Crystal  Symmetry  Functional  Remark  Electronic part of the linear electro-optic coefficient r33 [pm/V]  Electronic part of the linear electro-optic coefficient r13 [pm/V]  Electronic part of the linear electro-optic coefficient r23 [pm/V]  Electronic part of the linear electro-optic coefficient r51 [pm/V]  Electronic part of the linear electro-optic coefficient r42 [pm/V]
ZnGaON  Pca21  DFT (r2SCAN)  signs depend on the cell's orientation  0.61  -0.18  -0.13  -0.17  -0.12